First-principles data

Task: estimate the TM result for In2 N4 Sc1 Y1 (space group P2/m) (+1.2% (001) biaxial strain).
Answer: mean atomic volume 13.0 Å3/atom

Q: What does PET-OMat-S+D3(BJ) (machine-learned potential) give for Hf2 S1 Se5 Sn1 (space group Cm) (+1% strain applied along the [010] axis)?
A: The mean atomic volume is 24.7 Å3/atom.